Computed values

Formula, Space group, Theory, Formation energy [eV/atom]
PtBaGe, "P213, #198", r2SCAN+rVV10, -1.02
AgAl3As2Te2, P-4m2, r2SCAN+rVV10, -0.47
HfAl7Ag8Te16, "I-4, #82", HSEsol, -0.44
Ti3Y2O9, "Pnma, #62", r2SCAN, -3.54